First-principles data

La4CuGaAs2F2 (space group P6_3/mmc) was studied in DFT (r2SCAN), where its magnetic moment per atom equals 0.00 μ_B/atom. Within DFT (r2SCAN), the (001) surface of Cu6InGe (space group P4/mmm) is found to have a surface energy per unit area of 1.22 J m⁻².